Calculated properties

- NaPdAs (Cmcm): r2SCAN theoretical band-gap energy 0.00 eV
- tetragonal Ag2ZnF4 (I4/mmm): r²SCAN+rVV10 theoretical band-gap energy 1.40 eV
- hexagonal Lu6MoSb2 (P-62m): PBE theoretical band-gap energy 0.00 eV
- rhombohedral ZnGaZrN3 (R3m): r²SCAN+rVV10 theoretical band-gap energy 2.32 eV